Calculations on CoMn4O8 (space group C2/m) (at 300 K) with r2SCAN+U yield a phonon frequency below which 50% of the heat is carried of 89 cm-1 and a phonon frequency below which 90% of the heat is carried of 287 cm-1.
Calculations on WNa6P4 (space group P63mc, No. 186) (at T = 300 K) with r²SCAN yield a phonon frequency below which 50% of the heat is carried of 38 cm-1 and a phonon frequency below which 90% of the heat is carried of 96 cm-1.
Calculations on FeWSi (space group F-43m, No. 216) (at T = 300 K) with r²SCAN yield a phonon frequency below which 50% of the heat is carried of 81 cm-1 and a phonon frequency below which 90% of the heat is carried of 172 cm-1.
Calculations on UBa2Cs3Se6 (space group C2/m, No. 12) (at T = 300 K) with r2SCAN+rVV10 yield a phonon frequency below which 50% of the heat is carried of 28 cm-1 and a phonon frequency below which 90% of the heat is carried of 82 cm-1.
Calculations on Sr2CuRhO6 (space group I4/m) (at 300 K) with r²SCAN yield a phonon frequency below which 50% of the heat is carried of 71 cm-1 and a phonon frequency below which 90% of the heat is carried of 332 cm-1.
With r²SCAN, we obtain for EuBi2O4Cl (space group P4/mmm) (at 600 K) a phonon frequency below which 50% of the heat is carried of 64 cm-1 and a phonon frequency below which 90% of the heat is carried of 327 cm-1.
Calculations on Zr3Si (space group P42/n, No. 86) (at T = 300 K) with r²SCAN yield a phonon frequency below which 50% of the heat is carried of 59 cm-1 and a phonon frequency below which 90% of the heat is carried of 104 cm-1.
With r²SCAN, we obtain for ZnGa2Se3S (space group P1) (at 300 K) a phonon frequency below which 50% of the heat is carried of 42 cm-1 and a phonon frequency below which 90% of the heat is carried of 72 cm-1.
With r²SCAN, we obtain for GaPdZnO4 (space group C2/m, No. 12) (at T = 600 K) a phonon frequency below which 50% of the heat is carried of 72 cm-1 and a phonon frequency below which 90% of the heat is carried of 187 cm-1.
Calculations on wurtz-stannite CdLi2GeO4 (at T = 300 K) with r²SCAN yield a phonon frequency below which 50% of the heat is carried of 50 cm-1 and a phonon frequency below which 90% of the heat is carried of 171 cm-1.
With r²SCAN, we obtain for Tb2BaO4 (space group Pnma, No. 62) (at T = 600 K) a phonon frequency below which 50% of the heat is carried of 56 cm-1 and a phonon frequency below which 90% of the heat is carried of 134 cm-1.
Calculations on RhFeBa3O6 (space group R-3c, No. 167) (at T = 600 K) with r2SCAN+U yield a phonon frequency below which 50% of the heat is carried of 58 cm-1 and a phonon frequency below which 90% of the heat is carried of 230 cm-1.
Calculations on ZrRhCa2O6 (space group P21/c, No. 14) (at T = 300 K) with r²SCAN yield a phonon frequency below which 50% of the heat is carried of 74 cm-1 and a phonon frequency below which 90% of the heat is carried of 191 cm-1.
Calculations on scheelite-type CaSeO4 (at T = 300 K) with r²SCAN yield a phonon frequency below which 50% of the heat is carried of 88 cm-1 and a phonon frequency below which 90% of the heat is carried of 194 cm-1.
With r²SCAN, we obtain for BiGa2S4 (space group P4/nnc) (at 300 K) a phonon frequency below which 50% of the heat is carried of 33 cm-1 and a phonon frequency below which 90% of the heat is carried of 105 cm-1.
With r2SCAN+U, we obtain for GaFeCaO4 (space group Cmcm, No. 63) (at T = 300 K) a phonon frequency below which 50% of the heat is carried of 89 cm-1 and a phonon frequency below which 90% of the heat is carried of 221 cm-1.
With r²SCAN, we obtain for VCdO3Cl (space group Pnma, No. 62) (at T = 300 K) a phonon frequency below which 50% of the heat is carried of 61 cm-1 and a phonon frequency below which 90% of the heat is carried of 512 cm-1.
With r²SCAN, we obtain for U2CoS5 (space group C2/c, No. 15) (at T = 300 K) a phonon frequency below which 50% of the heat is carried of 38 cm-1 and a phonon frequency below which 90% of the heat is carried of 171 cm-1.
With r2SCAN+rVV10, we obtain for VSc2Te4 (space group Cm, No. 8) (at T = 300 K) a phonon frequency below which 50% of the heat is carried of 44 cm-1 and a phonon frequency below which 90% of the heat is carried of 82 cm-1.
With r²SCAN, we obtain for Cu2B2Se3S (space group C2) (at 600 K) a phonon frequency below which 50% of the heat is carried of 45 cm-1 and a phonon frequency below which 90% of the heat is carried of 94 cm-1.
With r²SCAN, we obtain for perovskite ScNdO3 (at T = 300 K) a phonon frequency below which 50% of the heat is carried of 56 cm-1 and a phonon frequency below which 90% of the heat is carried of 239 cm-1.
With r2SCAN+rVV10, we obtain for NbOI2 (space group C2) (at 600 K) a phonon frequency below which 50% of the heat is carried of 59 cm-1 and a phonon frequency below which 90% of the heat is carried of 322 cm-1.
With r²SCAN, we obtain for ilmenite-type ZnSiO3 (at T = 300 K) a phonon frequency below which 50% of the heat is carried of 82 cm-1 and a phonon frequency below which 90% of the heat is carried of 354 cm-1.
Calculations on Gd5Lu3O12 (space group I212121) (at 600 K) with r²SCAN yield a phonon frequency below which 50% of the heat is carried of 46 cm-1 and a phonon frequency below which 90% of the heat is carried of 107 cm-1.
With r²SCAN, we obtain for PdZn2F6 (space group P-31m, No. 162) (at T = 300 K) a phonon frequency below which 50% of the heat is carried of 55 cm-1 and a phonon frequency below which 90% of the heat is carried of 150 cm-1.
With r2SCAN+rVV10, we obtain for NiP2S6 (space group C2, No. 5) (at T = 300 K) a phonon frequency below which 50% of the heat is carried of 53 cm-1 and a phonon frequency below which 90% of the heat is carried of 110 cm-1.
Calculations on In2S3 (space group I41/amd) (at 600 K) with r²SCAN yield a phonon frequency below which 50% of the heat is carried of 27 cm-1 and a phonon frequency below which 90% of the heat is carried of 81 cm-1.
With r²SCAN, we obtain for WLiNa3O5 (space group P-1, No. 2) (at T = 300 K) a phonon frequency below which 50% of the heat is carried of 52 cm-1 and a phonon frequency below which 90% of the heat is carried of 215 cm-1.
With r²SCAN, we obtain for GaZnPS (space group R3m, No. 160) (at T = 600 K) a phonon frequency below which 50% of the heat is carried of 50 cm-1 and a phonon frequency below which 90% of the heat is carried of 113 cm-1.
Calculations on BaVO6P (space group P21/c, No. 14) (at T = 600 K) with r²SCAN yield a phonon frequency below which 50% of the heat is carried of 45 cm-1 and a phonon frequency below which 90% of the heat is carried of 249 cm-1.
Calculations on Cu2WTe4 (space group P-42m) (at 300 K) with r2SCAN+rVV10 yield a phonon frequency below which 50% of the heat is carried of 30 cm-1 and a phonon frequency below which 90% of the heat is carried of 67 cm-1.
With r²SCAN, we obtain for InBiO4 (space group P2/c, No. 13) (at T = 300 K) a phonon frequency below which 50% of the heat is carried of 59 cm-1 and a phonon frequency below which 90% of the heat is carried of 181 cm-1.